First-principles data

At the r²SCAN level, the (001) facet of B20 NiSi (space group P2₁3) (slab thickness = 4.5 Å) shows an electronic density of states near the Fermi level (within about 0.2 eV) of 0.371 states/eV per atom.

At the PBE level, the (112̄0) facet of Mo₂N (space group R3̄m) (slab thickness = 5.8 Å) shows a surface energy of 2.56 J/m^2.

At the AM05 level, S₂Se₂TeZn₅ (space group I4̄m2) shows a volume per atom of 22.8 Å^3/atom.

According to PBE, the (110) facet of MoSi2-type Ti₂Zn (space group I4/mmm) (slab thickness = 4.3 Å) has an electronic density of states near the Fermi level (within about 0.2 eV) of 1.942 states/eV per atom.

According to PET-OMat-S (machine-learned potential), the (100) facet of Al₂AsInP₂ (space group Imm2) (slab thickness = 8.0 Å) has a surface energy of 0.68 J/m^2.

According to LDA, Sn2SiGe3 (space group P3m1) has an electronic density of states near the Fermi level (within about 0.4 eV) of 0.063 states/eV per atom.

According to PBE, Cd₄HgSe₃Te₂ (space group Cm) (remark: doubtful: it includes the strain energy of another functional's geometry) has a ΔE_mix vs. Imm2 Cd₄HgTe₅ and Imm2 Cd₄HgSe₅ of 12.68 meV/atom.

In the lab, Mo (Im-3m) shows a mean surface energy of 1.96 J/m² (solid at melting point). At the MEAM (force field) level, the (110) facet of Mo (slab thickness = 11.2 Å) shows a surface energy of 2.84 J/m^2.